Task: estimate the r²SCAN result for Ni on the Sn site (NiSn) in inverse spinel dizinc stannate (No. 91) (remark: this charge state isn't settled).
Answer: distance from the Ni atom to its nearest neighbour, O (charge +2) 1.87 Å and displacement of the Ni atom from the lattice site (charge +2) 0.21 Å